When TiNb12In3 [Pmmm, #47] is calculated with DFT-r2SCAN, the spectral width of the hyperbolic regime is 0.00 eV and the mean imaginary dielectric constant ε₂ due to interband transitions at wavelengths of 800 to 2500 nm is 57. When La2Mg12Ag5 [R-3m, #166] is calculated with DFT-r2SCAN, the spectral width of the hyperbolic regime is 0.00 eV and the mean imaginary dielectric constant ε₂ due to interband transitions at wavelengths of 800 to 2500 nm is 48. When Ca2Pd3Ga4 [Fmmm, #69] is calculated with DFT-r2SCAN, the spectral width of the hyperbolic regime is 0.00 eV and the mean imaginary dielectric constant ε₂ due to interband transitions at wavelengths of 800 to 2500 nm is 50. When NiBi2 [C2/m] is calculated with DFT-r2SCAN, the spectral width of the hyperbolic regime is 0.00 eV and the mean imaginary dielectric constant ε₂ due to interband transitions at wavelengths of 800 to 2500 nm is 40. We ran DFT-r2SCAN on TaNb2W2Mo4 [C2/m, #12] and found that its spectral width of the hyperbolic regime is 0.00 eV and its mean imaginary dielectric constant ε₂ due to interband transitions at wavelengths of 800 to 2500 nm is 38. We ran DFT-r2SCAN on La4Ag3 [I4/mmm] and found that its spectral width of the hyperbolic regime is 0.00 eV and its mean imaginary dielectric constant ε₂ due to interband transitions at wavelengths of 800 to 2500 nm is 35. We ran r²SCAN+rVV10 on Fr5Pt3N3 [P-62m] and found that its spectral width of the hyperbolic regime is 2.78 eV and its mean imaginary dielectric constant ε₂ due to interband transitions at wavelengths of 800 to 2500 nm is 1.2. We ran DFT-r2SCAN on In2Ga [C2/m, #12] and found that its spectral width of the hyperbolic regime is 0.00 eV and its mean imaginary dielectric constant ε₂ due to interband transitions at wavelengths of 800 to 2500 nm is 61.